Relaxed structures from a DFT study of these cases:
- C on O's site with added H near the interface of amorphous HfO2 on amorphous InGa3Zn2O8
- C on O's site near the interface of amorphous HfO2 on amorphous InGa3Zn2O8

They can include metastable forms and reference structures, such as a clean host or a free molecule. Learned potentials proposed many of the starting structures, and made any amorphous part.

A periodic cell (CGa30Hf40In10O159Zn20, charge +4), relaxed in r2SCAN:
260
Lattice="11 0 0 0 11 0 0 0 25.96" pbc="T T T"
Ga 0.907 4.843 0.219
O 0.639 1.288 0.392
Ga 1.863 9.314 0.57
O 4.558 5.715 0.692
O 0.689 7.914 0.727
O 4.347 10.967 0.667
O 10.28 5.803 0.93
O 3.525 8.444 0.92
Zn 4.794 1.882 0.995
In 9.758 2.414 1.122
O 7.684 9.934 1.34
Zn 7.29 0.837 1.74
O 1.863 5.484 1.714
O 7.243 5.868 1.664
Zn 7.131 7.951 1.819
In 9.789 9.832 1.868
O 1.031 10.307 1.932
Ga 1.426 1.266 2.138
O 6.238 2.61 2.143
Zn 5.772 4.572 2.068
Ga 4.55 9.761 2.122
O 3.181 2.003 2.174
Ga 0.526 6.766 2.274
O 9.138 7.795 2.315
O 0.616 3.009 2.392
O 9.342 0.844 2.5
Ga 8.927 5.554 2.525
In 3.491 6.759 2.477
O 8.896 3.684 2.566
Zn 2.687 3.819 2.709
O 5.276 8.053 2.87
O 5.802 0.045 3.022
O 1.721 7.846 3.172
O 4.301 4.903 3.368
O 3.361 10.157 3.472
Zn 7.557 2.831 3.644
O 10.607 5.768 3.554
Zn 4.09 1.002 3.701
Ga 1.524 9.654 3.739
Ga 0.231 4.058 3.894
O 10.341 9.644 4.043
O 1.205 0.734 4.056
O 8.161 6.058 4.246
In 10.118 0.807 4.52
In 9.109 7.926 4.475
Ga 6.785 10.621 4.497
O 1.963 4.266 4.574
Ga 5.51 7.838 4.724
O 7.149 8.855 4.698
O 3.527 6.895 4.877
O 8.05 0.964 4.95
O 10.298 2.957 5.038
O 6.653 3.532 5.143
Ga 3.537 5.039 5.165
O 3.741 1.959 5.271
Ga 7.259 5.178 5.543
O 1.682 9.352 5.618
O 5.926 6.405 5.767
O 5.939 0.187 6.036
In 1.965 1.209 6.002
Ga 2.817 8.043 6.105
Zn 5.118 2.863 6.191
O 9.786 7.891 6.444
O 4.629 8.667 6.383
O 10.867 0.348 6.579
Zn 0.017 9.354 6.618
Ga 7.509 1.089 6.772
Ga 10.532 3.365 6.802
O 4.123 4.513 6.872
O 8.029 5.174 7.248
Ga 4.808 10.344 7.168
O 1.161 2.654 7.303
O 10.616 5.118 7.29
O 3.119 0.038 7.427
Zn 5.685 7.227 7.451
O 6.353 2.272 7.616
O 9.168 2.299 7.583
Ga 9.22 6.574 7.576
O 2.133 7.427 7.712
O 8.369 10.76 7.818
Zn 1.061 5.869 8.141
Ga 9.988 0.628 8.253
O 7.445 7.605 8.281
In 7.776 3.573 8.626
O 0.42 9.853 8.664
O 5.827 10.314 8.712
Ga 4.338 4.669 8.76
Ga 7.515 9.391 8.841
Ga 2.227 10.357 8.883
Zn 1.907 2.624 8.986
O 4.648 6.689 9.03
Zn 5.539 1.481 9.247
O 10.293 6.915 9.163
O 3.889 2.896 9.274
Ga 2.905 7.417 9.444
O 6.133 4.633 9.516
O 2.491 5.471 9.551
O 3.468 9.194 9.604
O 2.01 0.794 9.964
Ga 10.742 8.687 9.961
O 9.956 1.09 10.115
O 7.216 2.083 10.123
O 8.967 9.319 10.094
In 6.509 6.588 10.166
O 8.98 4.141 10.391
Ga 9.676 5.855 10.592
O 6.452 8.713 10.63
O 1.257 3.159 10.739
O 1.373 7.829 10.65
Ga 4.903 9.807 10.7
O 4.949 0.631 10.905
Ga 8.323 0.968 11.059
Zn 0.585 0.456 11.178
In 3.397 1.967 11.23
Ga 1.993 4.838 11.241
O 8.317 6.854 11.219
Zn 7.171 3.574 11.499
O 0.116 5.313 11.591
Ga 8.057 8.762 11.693
In 10.373 3.117 11.816
O 0.026 9.681 11.822
O 3.541 3.903 12.036
O 8.076 10.627 12.303
O 5.903 6.042 12.358
O 4.453 9.106 12.383
Ga 1.064 8.225 12.459
O 8.068 2.116 12.584
C 6.516 4.991 12.726
O 2.683 0.797 12.79
O 10.906 1.342 12.843
O 2.173 6.054 12.919
O 10.595 7.449 13.3
Zn 5.736 7.961 13.254
Zn 10.025 10.534 13.337
O 7.604 8.292 13.422
O 9.582 4.221 13.515
O 1.159 3.561 13.576
Zn 3.436 10.158 13.574
Ga 2.889 4.19 13.736
Hf 0.15 5.541 13.69
O 6.765 4.831 14.006
O 2.059 8.652 13.979
Hf 7.397 0.93 14.137
Hf 1.523 1.508 14.238
Zn 8.923 7.622 14.551
O 4.094 5.262 14.656
Hf 3.061 7.063 14.795
O 5.745 2.072 14.901
O 8.828 10.79 14.921
O 0.38 10.871 14.949
O 4.901 7.895 15.011
O 3.127 2.786 15.143
O 6.044 10.543 15.108
O 8.492 2.256 15.346
Hf 8.638 4.258 15.301
O 9.756 5.997 15.274
O 1.424 5.79 15.355
O 2.923 10.961 15.37
Hf 5.28 3.923 15.516
O 0.653 2.2 16.029
Hf 9.959 1.044 16.177
Hf 4.694 0.651 16.256
O 7.858 7.742 16.309
Hf 6.163 8.891 16.341
Hf 1.274 9.565 16.311
O 6.948 4.69 16.494
O 2.612 7.934 16.564
O 10.802 8.001 16.67
O 9.923 4.234 16.945
Hf 0.118 5.965 16.891
Hf 2.227 2.97 17.139
O 4.379 3.838 17.246
O 4.752 9.921 17.417
O 10.374 10.424 17.369
O 6.056 1.322 17.652
O 5.417 7.45 17.725
O 3.517 1.559 17.802
Hf 9.12 8.647 17.779
O 1.623 4.723 17.886
O 7.478 9.848 17.894
O 9.521 1.736 18.022
Hf 6.778 6.056 18.002
O 2.105 10.125 17.961
Hf 3.506 8.265 18.436
O 1.173 2.027 18.657
O 8.35 6.968 18.794
Hf 5.289 2.865 18.886
Hf 10.392 3.475 18.896
O 10.735 5.872 18.892
O 1.61 7.743 19.154
O 5.969 4.873 19.283
Hf 6.589 0.157 19.373
Hf 10.141 0.268 19.352
Hf 2.738 0.528 19.427
O 3.679 6.405 19.489
O 10.09 9.006 19.501
O 8.804 4.359 19.795
O 6.997 2.219 19.858
Hf 1.698 5.777 19.856
O 4.737 1.022 20.002
O 3.506 9.562 20.045
O 0.893 10.879 20.293
O 8.402 10.944 20.293
O 4.168 3.46 20.432
O 0.679 4.025 20.44
O 10.009 2.029 20.496
Hf 9.46 6.23 20.485
Hf 0.863 8.858 20.693
O 6.247 9.771 20.927
Hf 4.635 5.356 21.128
O 2.467 1.661 21.183
O 0.299 6.843 21.279
Hf 7.785 3.327 21.387
O 8.272 7.593 21.405
Hf 0.649 2.296 21.61
O 2.605 5.659 21.68
O 6.579 4.91 21.823
O 5.315 7.19 21.909
Hf 4.463 9.102 21.882
Hf 8.176 9.576 21.879
O 10.327 9.523 22.006
Hf 4.282 2.076 22.098
O 2.345 8.465 22.103
O 9.028 5.2 22.212
O 4.305 0.004 22.537
O 6.304 2.216 22.507
O 4.231 4.044 22.89
Hf 7.191 6.609 22.888
O 8.766 2.708 23.058
Hf 1.684 6.778 23.114
O 0.532 3.466 23.195
O 0.495 0.924 23.262
O 7.2 8.647 23.467
O 8.712 10.693 23.552
Hf 10.726 10.168 23.856
O 3.229 1.729 24.049
Hf 9.676 4.346 23.97
O 0.357 8.203 23.962
O 4.337 8.922 24.014
Hf 7.157 2.153 24.447
O 5.853 5.951 24.422
O 3.161 6.376 24.38
O 0.358 5.773 24.494
O 8.639 6.377 24.489
Hf 3.962 10.855 24.584
O 6.109 0.275 24.677
Hf 1.316 2.178 24.715
Hf 4.179 4.468 24.826
O 1.953 10.272 24.968
O 8.065 3.871 25.152
Hf 7.518 9.927 25.183
O 5.448 2.979 25.389
Hf 10.229 7.331 25.402
Hf 4.688 7.453 25.375
O 2.372 3.826 25.505
O 10.723 3.471 25.568
O 9.639 9.358 25.567
Zn 7.266 5.501 25.768
O 8.245 1.208 25.912
O 6.399 8.29 25.941

A periodic cell (CGa30Hf40In10O159Zn20, charge +4), relaxed in r2SCAN:
260
Lattice="11 0 0 0 11 0 0 0 25.96" pbc="T T T"
Ga 0.912 4.82 0.247
O 0.645 1.292 0.406
Ga 1.876 9.313 0.583
O 4.575 5.707 0.702
O 0.684 7.93 0.734
O 4.356 10.979 0.671
O 10.302 5.802 0.943
O 3.543 8.449 0.913
Zn 4.815 1.888 1.017
In 9.746 2.438 1.126
O 7.704 9.932 1.337
Zn 7.309 0.843 1.738
O 1.889 5.502 1.713
O 7.271 5.881 1.688
Zn 7.16 7.964 1.816
In 9.806 9.842 1.863
O 1.051 10.326 1.937
Ga 1.441 1.298 2.134
Zn 5.795 4.585 2.065
Ga 4.576 9.785 2.119
O 3.2 2.022 2.179
O 6.27 2.638 2.153
Ga 0.555 6.788 2.274
O 9.153 7.802 2.342
O 0.64 3.056 2.37
O 9.355 0.863 2.489
In 3.516 6.783 2.47
O 8.936 3.719 2.599
Ga 8.95 5.595 2.571
Zn 2.71 3.841 2.7
O 5.314 8.085 2.841
O 5.824 0.078 3.011
O 1.753 7.879 3.153
O 4.322 4.917 3.354
O 3.389 10.178 3.473
O 10.646 5.808 3.566
Zn 4.094 1.019 3.72
Zn 7.57 2.887 3.663
Ga 1.543 9.691 3.726
Ga 0.255 4.094 3.877
O 1.226 0.802 4.047
O 10.344 9.697 4.035
O 8.225 6.085 4.319
In 10.142 0.856 4.504
In 9.126 7.984 4.5
Ga 6.83 10.712 4.493
O 1.983 4.289 4.588
Ga 5.556 7.903 4.682
O 7.178 8.942 4.702
O 3.571 6.931 4.841
O 8.089 1.064 4.938
O 10.36 3.013 5.064
Ga 3.576 5.076 5.126
O 6.718 3.595 5.192
O 3.752 2.039 5.256
Ga 7.313 5.238 5.644
O 1.665 9.364 5.573
O 5.971 6.482 5.747
O 5.939 0.386 5.96
In 1.927 1.442 5.987
Ga 2.864 8.12 6.03
Zn 5.151 2.913 6.186
O 4.652 8.806 6.261
O 9.78 7.998 6.475
O 10.93 0.449 6.567
Zn 0.058 9.426 6.629
Ga 7.525 1.275 6.761
Ga 10.484 3.529 6.815
O 4.123 4.548 6.825
Ga 4.75 10.517 7.013
O 3.044 0.117 7.337
O 10.642 5.293 7.276
O 1.119 2.829 7.367
O 8.027 5.272 7.388
Zn 5.754 7.418 7.365
O 9.147 2.443 7.564
Ga 9.245 6.683 7.622
O 2.188 7.519 7.646
O 6.36 2.408 7.661
Zn 1.295 5.839 7.83
O 8.395 10.896 7.76
Ga 10.021 0.825 8.168
O 7.445 7.804 8.293
O 0.447 9.849 8.639
O 5.73 10.463 8.557
Ga 4.354 4.714 8.693
O 4.681 6.798 8.84
Ga 7.383 9.608 8.768
Ga 2.22 10.478 8.845
In 7.745 3.593 8.861
Zn 1.982 2.832 9.01
Zn 5.608 1.482 9.277
O 3.956 2.945 9.278
O 2.579 5.435 9.319
O 10.202 7.151 9.268
Ga 3.002 7.478 9.364
O 6.061 4.707 9.633
O 3.371 9.293 9.678
O 1.981 0.94 9.897
Ga 10.499 8.9 9.89
O 10.187 1.171 10.049
O 7.431 1.785 9.997
In 6.41 6.815 10.124
O 9.194 4.22 10.236
O 8.8 9.723 10.15
Ga 9.566 5.975 10.617
O 6.422 8.995 10.559
Ga 8.529 0.635 10.764
O 1.506 3.45 10.831
O 1.753 7.346 10.831
Ga 4.789 9.894 10.803
O 4.91 0.691 10.898
Ga 1.817 5.371 11.069
In 3.372 1.997 11.23
O 8.243 7.053 11.2
Zn 0.763 0.402 11.286
In 10.503 3.142 11.62
O 10.991 5.404 11.621
O 0.103 9.529 11.604
Zn 5.642 4.495 11.675
O 5.294 6.379 11.823
Ga 7.877 8.883 11.766
O 4.053 3.533 12.393
Ga 1.07 8.115 12.409
O 8.192 10.813 12.42
O 4.557 9.274 12.504
O 2.451 0.668 12.669
O 10.79 1.338 12.777
O 7.244 2.262 12.805
C 6.837 3.446 12.833
O 2.197 5.814 12.941
Zn 5.601 7.721 13.133
O 10.621 7.391 13.335
Zn 9.998 10.565 13.392
O 9.602 4.029 13.501
O 7.481 8.346 13.469
O 1.168 3.459 13.562
Zn 3.352 10.131 13.608
Ga 2.899 4.128 13.656
Hf 0.106 5.415 13.71
O 2.089 8.523 13.907
O 6.87 4.063 14.023
Hf 1.484 1.482 14.246
Hf 7.272 0.702 14.283
Zn 8.884 7.57 14.495
O 4.08 5.162 14.714
Hf 3.053 6.96 14.812
O 0.33 10.784 14.893
O 4.897 7.765 14.979
O 8.764 10.611 15.046
O 5.622 1.844 15.055
O 3.048 2.689 15.181
O 9.69 5.886 15.234
O 5.98 10.4 15.174
Hf 8.621 4.094 15.291
O 8.442 2.082 15.352
O 1.373 5.718 15.357
O 2.845 10.898 15.371
Hf 5.225 3.757 15.516
O 0.592 2.096 16.037
Hf 9.915 0.931 16.211
Hf 4.615 0.504 16.348
O 7.859 7.651 16.291
Hf 6.134 8.723 16.325
Hf 1.236 9.486 16.331
O 6.909 4.639 16.434
O 2.591 7.869 16.555
O 10.776 7.912 16.667
Hf 0.059 5.874 16.881
O 9.881 4.138 16.967
Hf 2.193 2.873 17.15
O 4.358 3.712 17.275
O 4.717 9.754 17.436
O 10.398 10.332 17.391
O 6.011 1.192 17.709
O 5.395 7.308 17.711
O 3.469 1.458 17.849
Hf 9.088 8.566 17.781
O 1.581 4.629 17.878
O 7.448 9.743 17.922
O 9.475 1.638 18.041
Hf 6.77 5.934 17.992
O 2.089 10.047 17.966
Hf 3.495 8.174 18.439
O 1.11 1.93 18.667
O 8.334 6.881 18.779
Hf 5.265 2.77 18.915
Hf 10.376 3.389 18.904
O 10.723 5.806 18.892
O 1.601 7.668 19.162
O 5.965 4.768 19.287
Hf 6.587 0.075 19.404
Hf 10.145 0.193 19.369
Hf 2.723 0.431 19.476
O 3.666 6.314 19.485
O 10.074 8.92 19.507
O 8.793 4.291 19.807
O 6.988 2.142 19.878
Hf 1.682 5.7 19.854
O 4.719 0.952 20.046
O 3.512 9.484 20.045
O 0.888 10.789 20.319
O 8.404 10.87 20.303
O 0.662 3.958 20.441
O 9.995 1.955 20.514
O 4.146 3.399 20.451
Hf 9.442 6.172 20.478
Hf 0.838 8.768 20.702
O 6.239 9.711 20.961
Hf 4.621 5.297 21.135
O 2.443 1.604 21.196
O 0.283 6.771 21.288
Hf 7.767 3.274 21.393
O 8.254 7.539 21.395
Hf 0.63 2.248 21.625
O 2.59 5.6 21.682
O 6.566 4.861 21.826
O 5.299 7.134 21.92
Hf 4.452 9.046 21.898
Hf 8.174 9.517 21.892
O 10.316 9.46 22.017
Hf 4.269 2.025 22.11
O 2.339 8.405 22.102
O 9.008 5.164 22.218
O 6.289 2.176 22.521
O 4.283 10.958 22.544
O 4.226 4.008 22.901
Hf 7.189 6.558 22.889
O 8.755 2.679 23.07
Hf 1.687 6.725 23.123
O 0.525 3.437 23.199
O 0.485 0.894 23.28
O 7.205 8.595 23.48
O 8.714 10.655 23.551
Hf 10.727 10.129 23.857
Hf 9.674 4.322 23.973
O 0.377 8.171 23.968
O 4.335 8.892 24.023
O 3.229 1.702 24.055
O 5.867 5.918 24.437
O 3.174 6.346 24.384
Hf 7.153 2.132 24.456
O 0.363 5.742 24.504
O 8.651 6.347 24.493
Hf 3.962 10.829 24.591
O 6.114 0.248 24.676
Hf 1.317 2.16 24.722
Hf 4.184 4.446 24.831
O 1.956 10.261 24.976
O 8.072 3.85 25.171
Hf 7.526 9.904 25.181
O 5.452 2.961 25.4
Hf 10.242 7.305 25.403
Hf 4.704 7.429 25.38
O 2.376 3.805 25.519
O 10.725 3.46 25.572
O 9.646 9.335 25.565
Zn 7.29 5.488 25.791
O 8.25 1.198 25.913
O 6.409 8.276 25.945

A periodic cell (CGa30Hf40In10O159Zn20, charge +1, net moment 1 μB), relaxed in r2SCAN:
260
Lattice="11 0 0 0 11 0 0 0 25.96" pbc="T T T"
Ga 0.889 4.83 0.216
O 0.635 1.292 0.394
Ga 1.851 9.296 0.565
O 4.546 5.69 0.686
O 0.671 7.9 0.725
O 4.327 10.956 0.669
O 10.267 5.787 0.936
O 3.512 8.422 0.921
Zn 4.784 1.871 1.002
In 9.747 2.409 1.128
O 7.655 9.926 1.323
Zn 7.282 0.829 1.73
O 1.852 5.477 1.706
O 7.223 5.844 1.665
Zn 7.11 7.935 1.82
In 9.762 9.818 1.858
O 1.012 10.297 1.908
Ga 1.409 1.263 2.14
O 6.237 2.592 2.134
Zn 5.758 4.548 2.075
Ga 4.54 9.748 2.121
O 3.167 1.997 2.171
Ga 0.51 6.747 2.273
O 9.103 7.773 2.305
O 0.599 3.014 2.396
O 9.321 0.832 2.494
Ga 8.9 5.543 2.543
In 3.478 6.747 2.495
O 8.878 3.673 2.572
Zn 2.662 3.811 2.712
O 5.27 8.039 2.869
O 5.779 0.033 3.017
O 1.695 7.835 3.172
O 4.286 4.882 3.364
O 3.333 10.136 3.452
O 10.585 5.758 3.558
Zn 4.054 0.976 3.711
Zn 7.553 2.798 3.66
Ga 1.482 9.653 3.718
Ga 0.206 4.044 3.923
O 1.185 0.728 4.034
O 10.332 9.624 4.002
O 8.13 6.043 4.261
In 10.102 0.782 4.527
In 9.106 7.909 4.479
Ga 6.774 10.628 4.495
O 1.946 4.271 4.568
Ga 5.527 7.836 4.727
O 7.153 8.86 4.681
O 3.502 6.872 4.864
O 8.037 0.97 4.95
O 10.283 2.923 5.05
O 6.611 3.524 5.123
Ga 3.534 5.015 5.17
O 3.699 1.924 5.282
Ga 7.229 5.156 5.572
O 1.662 9.39 5.593
O 5.906 6.404 5.782
O 5.921 0.207 6.019
In 1.923 1.158 6.024
Ga 2.808 8.075 6.053
Zn 5.111 2.8 6.192
O 4.621 8.666 6.342
O 9.764 7.898 6.448
O 10.836 0.323 6.577
Zn 0.027 9.332 6.674
Ga 7.521 1.082 6.798
Ga 10.493 3.337 6.83
O 4.13 4.456 6.854
O 10.54 5.142 7.1
Ga 4.8 10.334 7.147
O 1.13 2.623 7.33
O 7.954 5.153 7.288
O 3.108 0.017 7.464
Zn 5.638 7.212 7.481
O 6.336 2.245 7.64
O 9.128 2.274 7.612
Ga 9.151 6.571 7.574
O 2.066 7.529 7.652
O 8.37 10.735 7.842
Zn 0.995 5.923 7.887
Ga 9.979 0.61 8.296
O 7.422 7.59 8.286
In 7.724 3.564 8.721
Ga 4.27 4.626 8.744
O 0.405 9.899 8.708
O 5.841 10.278 8.655
Ga 7.51 9.368 8.876
Ga 2.247 10.314 8.941
Zn 1.929 2.477 9.003
O 4.583 6.642 9.038
O 10.288 6.93 9.104
Zn 5.539 1.329 9.222
O 2.35 5.4 9.225
O 3.857 2.857 9.38
Ga 2.823 7.361 9.397
O 6.041 4.596 9.559
O 3.481 9.117 9.607
Ga 10.753 8.678 9.989
O 2.093 0.724 10.074
O 9.88 1.082 10.18
O 7.102 2.082 10.188
O 9.123 4.183 10.201
In 6.501 6.536 10.187
O 8.977 9.306 10.151
Ga 9.715 5.886 10.562
O 1.351 7.827 10.63
O 6.437 8.668 10.638
O 1.104 3.054 10.666
Ga 4.848 9.659 10.802
O 5.008 0.462 10.903
Ga 1.855 4.74 10.915
Ga 8.227 0.965 11.114
Zn 0.571 0.526 11.209
O 8.329 6.842 11.21
In 3.55 1.829 11.343
O 0.162 5.345 11.579
In 10.189 3.118 11.727
Zn 6.521 3.325 11.665
Ga 8.041 8.756 11.735
O 0.152 9.709 11.92
O 7.931 10.626 12.324
O 5.92 6.085 12.352
O 4.373 8.998 12.475
O 8.015 2.146 12.614
O 4.612 3.183 12.559
Ga 1.136 8.163 12.552
Ga 3.319 4.58 12.731
C 6.57 5.029 12.703
O 2.715 0.754 12.934
O 10.967 1.48 12.869
O 2.124 6.572 13.071
O 10.567 7.419 13.299
Zn 5.733 7.911 13.354
O 1.633 3.768 13.498
O 7.597 8.278 13.451
Zn 10.347 10.563 13.465
O 9.778 4.137 13.562
Hf 0.289 5.538 13.7
Zn 3.413 10.094 13.704
O 6.863 4.911 13.97
Hf 7.503 0.85 14.158
Hf 1.628 1.874 14.157
O 1.942 8.745 14.266
O 4.026 5.237 14.374
Zn 8.952 7.582 14.523
O 5.929 2.047 14.926
Hf 3.048 7.035 14.873
O 9.039 10.772 14.887
O 0.635 0.075 15.048
O 4.918 7.88 15.105
O 6.142 10.549 15.204
O 8.623 2.216 15.342
Hf 5.146 3.853 15.298
Hf 8.643 4.221 15.274
O 9.787 5.949 15.251
O 3.366 2.413 15.364
O 1.447 5.766 15.44
O 3.225 10.6 15.592
O 0.704 2.444 15.969
Hf 4.727 0.771 16.215
Hf 10.12 1.079 16.166
O 7.844 7.73 16.311
Hf 1.416 9.574 16.277
O 6.892 4.634 16.391
Hf 6.166 8.917 16.435
O 2.661 7.878 16.696
O 10.834 7.98 16.662
Hf 0.098 5.953 16.895
O 9.835 4.271 17.009
Hf 2.305 2.99 17.157
O 4.398 3.902 17.151
O 10.429 10.426 17.366
O 6.109 1.351 17.651
Hf 9.175 8.617 17.744
O 4.945 9.966 17.741
O 5.433 7.422 17.771
O 3.601 1.602 17.883
O 1.607 4.709 17.936
Hf 6.798 6.012 17.892
O 7.586 9.861 17.875
O 9.594 1.743 18.01
O 2.187 10.1 18.012
Hf 3.554 8.279 18.484
O 1.226 2.014 18.627
O 8.372 6.918 18.742
Hf 5.311 2.885 18.826
Hf 10.425 3.467 18.886
O 10.755 5.88 18.919
O 6.005 4.862 19.231
O 1.635 7.736 19.209
Hf 6.51 0.089 19.294
Hf 10.095 0.234 19.334
Hf 2.747 0.522 19.425
O 3.691 6.386 19.516
O 10.101 8.973 19.499
O 8.845 4.343 19.83
O 6.976 2.207 19.858
Hf 1.698 5.768 19.863
O 4.737 1.004 20.041
O 3.413 9.553 20.157
O 0.855 10.899 20.288
O 8.345 10.916 20.267
O 4.184 3.454 20.399
O 9.998 2.004 20.483
O 0.697 3.993 20.459
Hf 9.452 6.239 20.464
Hf 0.9 8.874 20.689
O 6.207 9.719 20.917
Hf 4.635 5.343 21.106
O 2.459 1.646 21.202
O 0.294 6.841 21.297
Hf 7.779 3.298 21.351
O 8.232 7.59 21.375
Hf 0.633 2.262 21.6
O 2.607 5.644 21.693
O 6.58 4.89 21.795
Hf 8.143 9.567 21.847
O 5.3 7.164 21.929
Hf 4.453 9.086 21.91
O 10.303 9.517 21.995
Hf 4.295 2.051 22.056
O 9.015 5.242 22.233
O 2.316 8.455 22.172
O 6.305 2.192 22.514
O 4.313 10.994 22.558
O 4.23 4.013 22.873
Hf 7.185 6.588 22.872
O 8.765 2.699 23.036
Hf 1.654 6.76 23.105
O 0.511 3.442 23.19
O 0.473 0.902 23.268
O 7.178 8.63 23.454
O 8.678 10.681 23.539
Hf 10.687 10.147 23.839
Hf 9.663 4.333 23.95
O 0.315 8.185 23.965
O 4.327 8.913 24.039
O 3.21 1.718 24.057
Hf 7.152 2.139 24.436
O 5.835 5.923 24.41
O 3.143 6.354 24.379
O 0.331 5.758 24.496
O 8.607 6.381 24.507
Hf 3.941 10.852 24.591
O 6.098 0.264 24.691
Hf 1.3 2.167 24.707
Hf 4.166 4.443 24.803
O 1.942 10.254 24.966
O 8.043 3.868 25.124
Hf 7.492 9.898 25.167
O 5.437 2.962 25.382
Hf 10.202 7.315 25.409
Hf 4.668 7.421 25.375
O 2.353 3.818 25.494
O 10.701 3.462 25.564
O 9.608 9.344 25.559
Zn 7.242 5.488 25.767
O 8.25 1.21 25.902
O 6.388 8.255 25.934
